Compound  Space group  Case  Functional  Remark  Result
pair of neutral Sr and Os atoms in vacuum  -  μ < 0 if Os is δ−, lowest-energy electronic solution found  scalar-relativistic r2SCAN  -  dipole moment (0.35 Å apart) -2.20 D; dipole moment (0.4 Å apart) -3.16 D; dipole moment (0.45 Å apart) -3.16 D; dipole moment (0.5 Å apart) 0.69 D; dipole moment (0.6 Å apart) 2.91 D; dipole moment (0.7 Å apart) 1.91 D
amorphous InGaZnO4 (cooled at 270 K/ps)  -  Zn atom (bonded to 4 O; 2.86 Å from the defect) at an O vacancy (charge 0; the missing O was bonded to 2 In and 1 Ga; nearest metals Ga at 1.7 Å, In at 2.0 Å, In at 2.5 Å, Zn at 2.9 Å and In at 3.0 Å)  r2SCAN meta-GGA  not checked against measurements; a learned potential made the glass; with the core hole its sign may differ  initial-state Zn 1s binding-energy shift (relative to its element's mean in the defect-free film) 0.06 eV; initial-state Zn 1s binding-energy shift (relative to the same atom without the defect) 0.00 eV
gas-phase dissociation Pt(MeCp)Me2⁺ → Pt(MeCp)Me⁺ + CH3  -  -  ωB97M-V//ωB97X-D3(BJ)  not checked against measurements  dissociation energy at 0 K 2.68 eV
a 2-atom Cu cluster on bare C54-TiSi2(001)  -  lowest form found, including any reaction with the surface  RPBE  the same calculation in r2SCAN+rVV10 missed its lab check; it reacts with the surface, and a lower structure may well be missing; the thin slab distorts; the surface is metastable, as it has a lower form  energy per atom relative to the bulk metal 0.17 eV; binding energy per atom against free atoms (positive if bound) 2.87 eV
polar orthorhombic (Pca21) Hf0.5Zr0.5O2 with Gd on 6.25% of the cation sites and compensating vacancies on 1.56% of the O sites  -  ε = +2% (biaxial), (111) film, Hf15Zr15Gd2O63 SQS supercell, uniform P reversal along the tetragonal-mediated path  r2SCAN+rVV10  the tetragonal structure is distorted; 4f levels left out  volume per cation site (at the transition state) 34.48 Å³; theoretical band gap (at the transition state) 4.06 eV
Ru(0001) with 4.0×10¹⁴ F/cm² on its terrace  -  etch step *RuF4 + *F → RuF5(g) (the Ru is an adatom, and takes F from the terrace), surface unit cell of 1.01 nm²  transition-state theory on rev-vdW-DF2//r2SCAN+rVV10  not checked against measurements; its electronic state is in doubt; the products lie above the transition state  log10 of the rate constant of crossing the barrier in s⁻¹ (from the start of the path, 25 °C) 4.9; log10 of the rate constant of crossing the barrier in s⁻¹ (from the start of the path, 250 °C) 8.2; log10 of the rate constant of crossing the barrier in s⁻¹ (from the start of the path, 600 °C) 10.0
thermal ALD of Ir on Ir(111) from Ir(Me-amd)(CO)2, then O3, then H2  -  doses: 10 Pa for 2 s then 100 Pa for 10 s then 100 Pa for 10 s, with 5 s purges, Me-amd: N,N'-dimethylacetamidinate  a mean-field microkinetic model on r2SCAN+rVV10//rev-vdW-DF2 (worse than guessing on published processes)  this model missed its lab check; the model has no sink for the precursor's carbon, so any that stays limits growth; self-limited growth  net Ir growth per cycle (200 °C) 1.4 atoms/nm²; net Ir growth per cycle (300 °C) 5.9 atoms/nm²
van der Waals stack of two oppositely oriented SnSe2 monolayers in the AbC AcB arrangement  -  anion sites in capitals, lowest plane first, at a biaxial strain of -4%  r2SCAN+rVV10  not checked against measurements  interlayer spacing between the facing atomic planes 3.203 Å; electrostatic potential step (vacuum above minus below) 7.1 mV; interlayer shear mode of rigid layers 14.3 cm-1; interlayer breathing mode of rigid layers 25.9 cm-1; mean electrostatic potential at the upper layer's atoms minus the lower's 10.2 mV; electron transfer from the lower layer to the upper -0.15 ×10¹² cm⁻²
an extra H atom in amorphous Ta50N32O18  -  in one cell, at the most stable site, with nearby atoms Ta 1.93, Ta 2.01, Ta 2.07 Å away  r2SCAN meta-GGA  a learned potential made the glass  vibrational frequency of H in the fixed host (lowest of three modes) 1015 cm⁻¹; vibrational frequency of H in the fixed host (middle of three modes) 1142 cm⁻¹; vibrational frequency of H in the fixed host (highest of three modes) 1365 cm⁻¹
cubic Mo  Im-3m, No. 229  vacancy-mediated jump of one Al solute atom into an adjacent vacant Mo site, migration path of 2.73 Å, initial-to-final site vector (0.5, 0.5, 0.5) in crystal coordinates  r2SCAN + a wind-force scattering model  this method missed its lab check; its sign is often wrong in transition metals  electron-wind coefficient K, the wind's effective charge times the resistivity (negative if pushed along the electron flow) (current along the jump) 45 μΩ cm
polar dissociation of an isolated TeI3 molecule to TeI2⁺ and I⁻ by electron impact  -  -  CCSD(T)//ωB97X-D3(BJ)  not checked against measurements  thermochemical threshold energy at 0 K 5.71 eV
pair of neutral Co and Cs atoms in vacuum  -  μ < 0 if Cs is δ−, lowest-energy electronic solution found  scalar-relativistic r2SCAN  -  dipole moment (1.3 Å apart) -0.51 D; dipole moment (1.4 Å apart) -0.39 D; dipole moment (1.5 Å apart) -0.14 D; dipole moment (1.6 Å apart) 0.22 D; dipole moment (1.8 Å apart) 5.15 D; dipole moment (2 Å apart) 5.75 D
(2×1)-reconstructed Si0.5Ge0.5(100) with each dimer atom capped by a single H  -  C atom (in C4H10Al; bonded to 3 H and C; one of 2 alike) of reacted AlEt3 (split into C4H10Al (on Ge) and C2H5 (on Si)), surface coverage 0.82 nm⁻²  r2SCAN on r2SCAN+rVV10 geometries  one random arrangement of the alloy; other products may be lower  Bader charge of C (ground state) -0.03 e; Bader charge of C (with the core hole, counting its charge) -1.09 e; adsorbate's gain of Bader electrons with the core hole (which overstates the charge transfer) 0.14; range of the initial-state C 1s shifts over the like atoms (highest less lowest) 0.07 eV
a-Al2O3 (7.2 OH/nm²)  -  1-octanethiol adsorbed, 2.22 nm² surface unit cell  transition-state theory on optB88-vdW//r2SCAN+rVV10  not checked against measurements; one patch of a glass that a learned potential made; the slab has a lower form  Arrhenius activation energy of molecular desorption (250 °C) 1.38 eV; log10 of the rate constant of molecular desorption in s⁻¹ (150 °C) 3.1; log10 of the rate constant of molecular desorption in s⁻¹ (250 °C) 6.2; log10 of the rate constant of molecular desorption in s⁻¹ (350 °C) 8.3; log10 of the rate constant of molecular desorption in s⁻¹ (450 °C) 9.8
vanadium on Mo's site beside O on S's site in free-standing monolayer 2H-MoS2  -  -  HSE06 hybrid DFT  a hybrid suits the metal reservoir poorly; a lower bound, as the guest's own compounds aren't counted; not checked against measurements  formation energy when neutral (Mo-rich, with V from bcc V and O from O2 gas) -2.42 eV; formation energy when neutral (S-rich, with V from bcc V and O from O2 gas) -3.88 eV
polar orthorhombic (Pca21) Hf0.5Zr0.5O2 with Ga on 12.5% of the cation sites and compensating vacancies on 3.12% of the O sites  -  (111) film at +2% biaxial strain, one quasi-random Hf14Zr14Ga4O62 cell  DFT-LDA  not checked against measurements; the polar phase is strongly distorted  mean static permittivity (at fixed strain) 32.4; static permittivity normal to the film (at fixed strain) 31.6; mean optical permittivity 5.13; static permittivity along the long axis a (at fixed strain) 21.2; static permittivity along b (at fixed strain) 30.1; static permittivity along the polar axis c (at fixed strain) 45.8